A two-dimensional crystal of iron diiodide (FeI₂) (-2% uniaxial strain along a shortest lattice vector) was studied in PBEsol, where its density of states within about 0.2 eV of the Fermi energy equals 1.122 states/eV per atom, its spin polarization near the Fermi level equals -95.42 %, its largest atomic spin magnetic moment equals 3.351 μ_B, its energy difference ΔE with respect to the unstrained lattice equals 2.141 meV per atom and its 2D uniaxial stress σ (positive in tension) equals -0.789 N/m. ordered Si₀.₅Sn₀.₅ (R-3m) was studied in PBE, where its density of states within about 0.2 eV of the Fermi energy equals 0.233 states/eV per atom and its average electron speed at the Fermi level equals 4.513 10⁵ m/s.